formula  space group  system  theory  remark  ionization energy [eV]
cubic Hf₃GeO₈  P-43m  (111) facet, O termination above 3 O, from the bulk band edges  r2SCAN  -  7.37
ZnNiP4O12  C2/c  (11-1) surface, ending in half a plane of O over Zn (out of ZnO), O, PO, O, O, O, PO, P (out of PO) and O, from the bulk band edges  r2SCAN+U  -  9.43
tetragonal MgP₂  P4₃2₁2  (001) facet, Mg termination above P, from the bulk band edges  HSE06  -  5.05
scheelite-type SrZnF₄  -  (001) facet, 2 F termination above SrZn, from the bulk band edges  HSE06  -  9.92
tetragonal Cd₂SnSiAs₄  I-4  (001) facet, a half layer of As termination above CdSi, from the bulk band edges  HSE06  -  5.53
monoclinic Sr₂Ni(PO₄)₂  P2₁/c  (100) facet, a half layer of Sr₂O₂ termination above PO, from the bulk band edges  HSE06  -  5.91
monoclinic SrBON  P2₁/c  (001) facet, O termination above O and Sr₂B₂N, from the bulk band edges  HSE06  -  5.74
rhombohedral KSmS₂  R-3m  (10-14) facet, S termination above KSm, from the bulk band edges  HSE06  4f levels left out  5.45
tetragonal potassium tetrafluoroargentate  I4/mcm  (100) facet, 2 F termination above KAg, from the bulk band edges  HSE06  -  9.77
monoclinic Si₂TeSe₃  Cm  (40-1) facet, Se termination above Te, from the bulk band edges  HSE06  -  5.87
tetragonal BeCdSi₂As₄  I-4  (110) facet, As termination above BeSi, from the bulk band edges  r2SCAN  -  5.40
triclinic BaCu₂SnSeS₃  P1  (1-10) facet, Cu termination above 2 S, from the bulk band edges  r2SCAN+rVV10  -  5.27
monoclinic Ba₂Bi₂O₅  P2₁/c  (011) facet, Bi termination above O, from the bulk band edges  r2SCAN  -  4.07
MgScRhO4  Imma  (001) surface, ending in half a plane of Mg over Rh2O4, from the bulk band edges  HSE06  -  4.81
ScSe2  P-1  (010) surface, ending in Se over Se and Sc, from the bulk band edges  r2SCAN+rVV10  -  6.12
orthorhombic Ba₂Si₅N₈  Pmn2₁  (100) facet, a half layer of Si₂N₄ termination above Ba₂Si₃N₄, from the bulk band edges  r2SCAN  -  5.21